{"compound": "Ti(HF)NF(ads) → TiNF(ads) + HF(ads) on mixed-terminated (N/Ti) TiN(100)", "method": "rev-vdW-DF2", "remark": "this method missed its lab check; freeing the products takes more than this barrier; a reactant or product has no intact minimum", "intrinsic activation energy of the surface step, from the adsorbed reactant [eV]": 0.28}
{"compound": "bare Ru(0001)", "system": "tetrakis(dimethylamido)hafnium adsorbed on a full inhibitor layer of C6H6 (bound by C6H6 → C6H6*; 2.5 per nm²), less one molecule per cell,, 1.57 nm² cell", "method": "optB88-vdW//r2SCAN+rVV10", "remark": "not checked against measurements; the inhibitors move aside, over an unknown barrier", "E_ads of the molecule (negative = bound) [eV]": -0.96}
{"compound": "otherwise H-covered 3C-SiC(001)-2×1", "system": "band of the C-H stretch of CH bonded to C and Si (2 modes per cell) at the reacting site after the step C2H2(g) → C2H2* (at the two atoms of one dimer (bare Si and bare Si)), lateral cell size 1.5 nm²", "method": "r2SCAN+rVV10", "remark": "the product may have lower forms", "harmonic frequency ω of the band's lowest-frequency mode [cm-1]": 3069, "position of the band's highest-lying mode in the harmonic approximation [cm-1]": 3092, "harmonic wavenumber for polarization perpendicular to the surface [cm-1]": 3092, "ω_harm (E ∥ surface) [cm-1]": 3069}
{"compound": "gaseous WF2(OH)", "system": "name: difluoro(hydroxo)tungsten", "method": "ωB97M-V//ωB97X-D3(BJ)", "remark": "a ground state's spin is unsure", "W 5d weight in the hole orbital created by vertical ionization [%]": 81, "F 2p weight in the hole orbital created by vertical ionization [%]": 16, "rms radius of the hole orbital for vertical ionization [Å]": 1.3}
{"compound": "Langmuir–Hinshelwood step cyclo[CCH(O)CH2CH2CCHCH2CH2](a) + O(a) → cyclo[CCH(O)CH2CH2CCHCH2CH](a) + OH(a) over Rh(111)", "method": "rev-vdW-DF2", "remark": "this method missed its lab check; only an estimate, as no saddle converged", "Ea relative to separately adsorbed reactants [eV]": 1.06}
{"compound": "amorphous Ga-Zn oxide (Ga:Zn = 1:1)", "system": "Ga atom (neighbours O at 1.84, 1.85, 1.87 and 1.89 Å; nearest metal Ga at 3.02 Å; 4.6 Å from the defect) at an O vacancy (charge +1; the missing O was bonded to 1 Ga and 2 Zn; nearest metals Ga at 1.6 Å, Zn at 1.9 Å, Zn at 1.9 Å, Zn at 3.4 Å and Zn at 3.5 Å)", "method": "HSE06 on r2SCAN geometries", "remark": "a learned potential made the glass; this form is never the stable one in HSE06", "s-like net spin within the atom's PAW radius [electrons]": 0.004, "p contribution to the atom's net spin in its projector augmented-wave (PAW) sphere [electrons]": 0.003, "d-orbital spin population in the atom's PAW sphere [electrons]": 0.001}
{"compound": "fcc Cu(100) with one surface Cu vacancy per cell", "system": "periodic surface cell of 102 Å²", "method": "r2SCAN", "remark": "not checked against measurements", "k∥-conserving fraction of electron reflection": 0.84, "fraction of electrons reflected into a different band": 0.00}
{"compound": "rutile O2Sn", "system": "F atom occupying an O lattice site (F_{O}), charge +1, atom: Sn with 5 O at 2.01 to 2.06 Å and 1 F at 2.21 Å, 2.2 Å from the defect", "method": "r2SCAN ΔSCF", "remark": "such values missed their lab check, which had only other elements", "Sn 3d XPS chemical shift relative to the defect-free host [eV]": 0.75, "initial-state component of the tin 3d XPS chemical shift, referenced to the defect-free host [eV]": 0.74, "final-state term of the Sn 3d CLS (referenced to the defect-free bulk) [eV]": 0.01}
{"compound": "free-standing (01-11) film of 6 cation layers cut from hexagonal (P-3m1) La2O3", "system": "5 H2O adsorbed per side per 55 Å², (2×1) surface unit cell, indices of the 3.9 × 3.9 × 6.1 Å bulk cell", "method": "r2SCAN+rVV10", "remark": "the same calculation in HSE06 missed its lab check; sensitive to the arrangement of H; the k-mesh can miss a band edge", "mean bulk-based ionization potential (IP) of the top and bottom surfaces [eV]": 5.88}
{"compound": "amorphous Al2O3 with 7.2×10¹⁴ OH/cm²", "system": "MoCl5 adsorbed on a full inhibitor layer of butylphosphonic acid (bound by BuPO3H2 + OH* → PC4H10O3* + H2O; 5.4 per nm²), less one molecule per cell,, lateral cell area: 1.11 nm²", "method": "transition-state theory on rev-vdW-DF2//r2SCAN+rVV10", "remark": "not checked against measurements; one patch of a glass that a learned potential made; the reference layer relaxed to a lower form; the slab has a lower form; with estimated vibrations", "Arrhenius parameter Ea of molecular desorption at 400 °C [eV]": 1.11, "lg(k_des/s⁻¹), molecular desorption, T = 250 °C": 8.7, "lg(k_des/s⁻¹), molecular desorption, T = 400 °C": 11.1, "lg(k_des/s⁻¹), molecular desorption, T = 550 °C": 12.6}
{"compound": "defective anatase TiO2 (16 f.u. cell, 4 Ti → Ta, 1 Ti vacancy)", "system": "most stable of the configurations tested, unstressed, C2 space group, axes in the ideal anatase setting with a ≤ b", "method": "LDA", "remark": "the same calculation in PBEsol on the r2SCAN+rVV10 structure missed its lab check", "optical dielectric constant along the a axis": 6.33, "relative permittivity at optical frequencies for E ∥ b": 6.33, "optical-frequency dielectric constant for E ∥ c": 5.80}
{"compound": "amorphous In-Ga-Zn oxide (In:Ga:Zn = 3:1:1)", "system": "Ga atom (bonded to 4 O; 1.92 Å from the defect) at an O vacancy (charge +2; the missing O was bonded to 2 In and 1 Ga; nearest metals Ga at 1.9 Å, In at 2.2 Å, In at 2.2 Å, In at 3.4 Å and In at 3.8 Å)", "method": "HSE06 on r2SCAN geometries", "remark": "such values missed their lab check; a learned potential made the glass; includes a lasting rearrangement of the glass; the sign means little, as η is near 1", "gallium-71 quadrupolar coupling C_Q [MHz]": 17.5}